Simulation summary

borophosphosilicate glass (Si28B6P4O75, B:P:Si = 3:2:14), reaction B-O + HBr → B-Br + H-O of one molecule with one B-O bond, in the product state for a representative 1.36 Å B–O bond, attacked B coordinated by 3 O, leaving O by 1 B and 1 Si at 137° to the bond; r2SCAN+rVV10 (remark: the glass is a bond-switching model; the attacked bond doesn't fully break); distance from the attacked B to the leaving O 1.55 Å; distance from the attacked B to the molecule's Br 2.19 Å; distance from the molecule's Br to the transferred H 2.83 Å; distance from the leaving O to the transferred H 1.04 Å
rock salt AlN with Be on 16.7% of the cation sites and Sn on 16.7% of the cation sites, stress-free, one quasi-random Al32Be8Sn8N48 cell; r2SCAN+rVV10; volume per cation site 17.76 Å³
NiO (100) surface, no adsorbates, reaction Ni* + 2 HCl(g) + NH3(g) → Ni vacancy holding 2 H + NiCl2(NH3)(g) at a top Ni atom (originally bonded to 5 O), 1.38 nm² surface cell; RPBE//r2SCAN+rVV10 (remark: not checked against measurements); overall reaction energy per atom removed -0.92 eV
monoclinic zirconia (space group P21/c), pair made of a hafnium atom occupying a zirconium lattice site and a silicon atom occupying a zirconium lattice site (Hf_Zr–Si_Zr), charge 0, C1 symmetry, local vibrational mode: the 2nd highest of 3; RPBE at r2SCAN's lattice (remark: its lab check passed, but had no case like this; the structure may be metastable in r2SCAN; may lie within the host's longitudinal optical band); harmonic wavenumber 823 cm-1
a-InZnO (In:Zn = 1:1), O atom (bonded to 1 In and 3 Zn; 2.93 Å from the defect) at an O vacancy holding one H (charge +1; as H on metal; the missing O was bonded to 1 In and 2 Zn; nearest metals Zn at 1.7 Å, Zn at 1.9 Å, In at 2.2 Å, Zn at 3.3 Å and Zn at 3.5 Å); HSE06 on r2SCAN geometries (remark: such values missed their lab check; a learned potential made the glass); quadrupole coupling C_Q of ¹⁷O -2.19 MHz
H-decorated P_Si near the (001) Si–SiO2 interface, Si side of interface 1, d = 2.7 Å; DFT-r2SCAN (remark: one site in one model; includes a wider rearrangement of the stack; not checked against measurements); binding energy (positive if bound) relative to a free H atom (charge 0 before and after) 3.03 eV; binding energy (positive if bound) relative to a free H atom (Fermi level at the VBM of Si) 2.69 eV; binding energy (positive if bound) relative to a free H atom (Fermi level at mid-gap of Si) 3.03 eV; binding energy (positive if bound) relative to a free H atom (Fermi level at the CBM of Si) 3.03 eV
amorphous InGaZnO4 surface model (OH coverage = 6.9 nm⁻²), band of the bend of OH bonded to Ga and In (mixed with the Si-O stretch of O bonded to Ga and Si; the higher in wavenumber of 2 such; one mode per cell) at the reacting site after the step O-SiH2(NHtBu)* + H2O → O-SiH2(OH)* + tBuNH2 (earlier: SiH2(NHtBu)2 binds at O-H and loses NHtBu as tBuNH2), cell area 1.2 nm²; DFT-PBEsol (remark: such values missed their lab check in r2SCAN+rVV10; one small patch, and a learned potential made the glass; the product may have lower forms); harmonic wavenumber 955 cm-1
amorphous In-Ga-Zn oxide (In:Ga:Zn = 1:2:1), O atom (neighbours Ga at 1.80 Å (which has 4 O), Zn at 1.96 Å (3 O), Ga at 2.07 Å (6 O); 2.69 Å from the defect) at an O vacancy holding two H (charge 0; as two H on metals; the missing O was bonded to 2 Ga and 1 Zn; nearest metals Ga at 1.7 Å, Zn at 2.6 Å, Ga at 2.6 Å, Ga at 3.1 Å and Ga at 3.1 Å); HSE06 ΔSCF on r2SCAN geometries (remark: not checked against measurements; a learned potential made the glass; includes a lasting rearrangement of the glass); core-level O 1s binding-energy shift (relative to its element's mean in the defect-free film) -0.45 eV
non-crystalline Ga2O3, O atom (neighbours Ga at 1.84 Å (which has 5 O), Ga at 1.90 Å (3 O), Ga at 2.04 Å (5 O); 3.22 Å from the defect) at an O vacancy holding one H (charge 0; as H on metal; the missing O was bonded to 3 Ga; nearest metals Ga at 1.9 Å, Ga at 2.1 Å, Ga at 2.3 Å, Ga at 3.1 Å and Ga at 3.1 Å); LAK on r2SCAN geometries (remark: not checked against measurements; a learned potential made the glass; this form is never the stable one in HSE06); isotropic ¹⁷O hyperfine coupling -137 MHz; principal ¹⁷O hyperfine value (smallest in size) -125 MHz; principal ¹⁷O hyperfine value (middle in size) -125 MHz; principal ¹⁷O hyperfine value (largest in size) -162 MHz
an extra Na atom in amorphous MoN, relaxed from the largest voids, mean over sites; RPBE on r2SCAN geometries (remark: the same calculation in r2SCAN missed its lab check; a learned potential made the glass; some hops end in hardly any well; the glass settled further at some sites; single hops understate the barrier to diffusion); barrier of the easiest single hop 1.10 eV; solution energy at the easiest hop's saddle (against bulk Na) 1.55 eV
amorphous In-Ga-Zn-O (In:Ga:Zn = 3:2:1), O atom (bonded to 1 In and 2 Ga; 2.58 Å from the defect) at interstitial H (charge -1; as H on metal; nearest metals In at 1.8 Å, In at 1.9 Å, Ga at 2.9 Å, Ga at 3.0 Å and Ga at 3.1 Å); LAK on r2SCAN geometries (remark: such values missed their lab check; a learned potential made the glass; usually not the lowest form at this charge; includes a lasting rearrangement of the glass); quadrupole coupling C_Q of ¹⁷O 5.76 MHz
reaction of the HF2⁻ anion with Ti(OH)3–OTi(OH)3 (model compound for TiO2) that cleaves the Ti–O linkage in water, explicit solvation by 6 further H2O, 1 mol dm⁻³ etchant, mechanism in which the metal first coordinates the new ligand; ωB97M-V/C-PCM//B3LYP-D4 (remark: this method missed its lab check; includes the metal's uptake of water; the metal may hold too few waters; forms with a further bridge, which can be much lower, were left out); Gibbs energy of the product complex relative to the separated reactants (25 °C) -27.8 kJ/mol